Calculated properties

AmS2 in P21/m, no. 11 by PBEsol (remark: not the ground state) → average distance from the Am site to its 9 nearest neighbors 2.842 Å